Calculated properties

r2SCAN meta-GGA predicts that BaSrAu (Pbca) has a first-neighbor distance r(Sr–Au) of 3.19 Å and a first-neighbor distance r(Ba–Au) of 3.29 Å.
r2SCAN meta-GGA predicts that La3Sc7Ir4 (C2/m) has a first-neighbor distance r(Sc–Ir) of 2.70 Å and a first-neighbor distance r(La–Ir) of 3.09 Å.
r2SCAN meta-GGA gives Cs3NpF7 (Cm) a first-neighbor distance r(Np–F) of 2.21 Å and a first-neighbor distance r(Cs–F) of 2.90 Å.
r2SCAN+rVV10 predicts that Cs2MnSe2 (Ibam) has a first-neighbor distance r(Mn–Se) of 2.55 Å and a first-neighbor distance r(Cs–Se) of 3.59 Å.